* wurtzite GaN, Au_{Ga} center, charge 0, spin 1, about Cs symmetry, nucleus: Ga with 4 N at 1.93 to 1.95 Å, 3.32 Å from the atom with the most spin, mean of 2 alike: r2SCAN on HSE06 geometries (remark: the ground state is unsure; the isotropic part lacks core polarization; in a test radical the isotropic part was over 25% off the all-electron value) ⁶⁹Ga isotropic hyperfine coupling -31.3 MHz, b(⁶⁹Ga) (axial hf term, A∥ = a + 2b) -0.55 MHz